Calculated properties

[PET-MAD, harmonic (on a structure that the potential relaxed and DFT didn't)] In3Y2N5 (Cmc21, No. 36): lowest Γ-point optical phonon frequency from a machine-learned potential (negative if imaginary) = 90 cm⁻¹, highest zone-centre mode wavenumber from an ML force field neglecting LO/TO splitting = 590 cm⁻¹, MLIP-predicted frequency of the softest cell-doubling mode (negative for an unstable mode) = 44 cm⁻¹, frequency of the most unstable phonon mode with a machine-learned interatomic potential (negative, or 0 if all modes are stable) = 0 cm⁻¹, highest phonon frequency from a machine-learned interatomic potential = 620 cm⁻¹, average vibrational frequency calculated with a machine-learned force field = 318 cm⁻¹
[PET-OMat, harmonic (on a structure that the potential relaxed and DFT didn't)] Cu4La2Ba3O10 (I4mm, No. 107): lowest Γ-point optical phonon frequency from a machine-learned potential (negative if imaginary) = 33 cm⁻¹, highest zone-centre mode wavenumber from an ML force field neglecting LO/TO splitting = 638 cm⁻¹, MLIP-predicted frequency of the softest cell-doubling mode (negative for an unstable mode) = -18 cm⁻¹, frequency of the most unstable phonon mode with a machine-learned interatomic potential (negative, or 0 if all modes are stable) = -18 cm⁻¹, highest phonon frequency from a machine-learned interatomic potential = 638 cm⁻¹
[a learned potential, harmonic, on a structure that the potential relaxed and DFT didn't] PbMn2O6C (P1, No. 1): lowest Γ-point optical phonon frequency from a machine-learned potential (negative if imaginary) = 41 cm⁻¹, highest zone-centre mode wavenumber from an ML force field neglecting LO/TO splitting = 1481 cm⁻¹, MLIP-predicted frequency of the softest cell-doubling mode (negative for an unstable mode) = 21 cm⁻¹, frequency of the most unstable phonon mode with a machine-learned interatomic potential (negative, or 0 if all modes are stable) = 0 cm⁻¹, highest phonon frequency from a machine-learned interatomic potential = 1561 cm⁻¹, average vibrational frequency calculated with a machine-learned force field = 435 cm⁻¹
[PET-MAD, harmonic (on a structure that the potential relaxed and DFT didn't)] NbNaO2 (P63/mmc, No. 194): lowest Γ-point optical phonon frequency from a machine-learned potential (negative if imaginary) = 39 cm⁻¹, highest zone-centre mode wavenumber from an ML force field neglecting LO/TO splitting = 656 cm⁻¹, MLIP-predicted frequency of the softest cell-doubling mode (negative for an unstable mode) = 23 cm⁻¹, frequency of the most unstable phonon mode with a machine-learned interatomic potential (negative, or 0 if all modes are stable) = 0 cm⁻¹, highest phonon frequency from a machine-learned interatomic potential = 656 cm⁻¹, average vibrational frequency calculated with a machine-learned force field = 346 cm⁻¹